| crystal | symmetry | case | theory | remark | computed electronic band gap [eV] |
|---|---|---|---|---|---|
| InSiTe3 | - | sheet, -1.5% biaxial strain in its plane | GW (G0W0 from r2SCAN) | - | 1.94 |
| HCl | Pnma | at 1.5 GPa | HSEsol | - | 7.22 |
| Al3GaP2Sb2 | Cm | +3% biaxial strain parallel to (001) | HLE17 | - | 0.53 |
| Fe17Y2 | R-3m | - | HSE | - | 0.00 |
| CoNi | Pmma | pressurized to 5 GPa | HSE | - | 0.00 |
| AgAlAu4Sn2 | Pmm2 | - | SG4 | - | 0.00 |
| C12H10Cl2HgN2O4 | P-1 | -1.5% biaxial strain in the (001) plane | r2SCANh | - | 3.45 |
| AuRhS2 | P6_3/mmc | - | HSE | - | 1.61 |
| CGeSi4 | Imm2 | uniaxial ε_[010] = +2.4%, ε⊥ = 0 | GFN1-xTB (tight binding) | doubtful: so small a gap may close between the k-points | 0.09 |
| Ag3As2Cs3 | R-3m | - | HSE | - | 2.03 |
| C12H12Cl4AuN2 | P-1 | at 2 GPa | HSE06+D3(BJ) | - | 0.00 |
| PdPt3Si4 | P-1 | uniaxial strain ∥ [100]: -1.5% | HSE | - | 0.00 |